{"formula": "ordered WSe1.5Te0.5", "sg": "No. 187", "xc": "TPSSh", "calculated smallest direct gap [eV]": 1.133}
{"formula": "LaSc5O9", "sg": "Cm", "case": "-2.4% uniaxial strain along [010], other dimensions held", "xc": "DFT-r2SCAN", "calculated smallest direct gap [eV]": 3.784}
{"formula": "F (fluorine)", "sg": "No. 64", "case": "under an applied pressure of 1 GPa", "xc": "DD-r²SCANH", "calculated smallest direct gap [eV]": 12.53}
{"formula": "BaSrCdAs2", "sg": "No. 36", "case": "-2% isotropic strain within the (001) plane", "xc": "optB86b-vdW", "calculated smallest direct gap [eV]": 0.495}